hexagonal Zr3CN2 (space group P-62m) by GGA-PBEsol (remark: without LO-TO splitting) => highest optical phonon frequency at Γ 531 cm⁻¹
hexagonal InLuZn (space group P-62m), in the unit cell of MgLuZn by HISS (remark: doubtful: it relaxed to a cell whose proportions differ from the given one's by over 8%) => average DOS within approximately ±0.2 eV of the Fermi level 0.425 states/eV per atom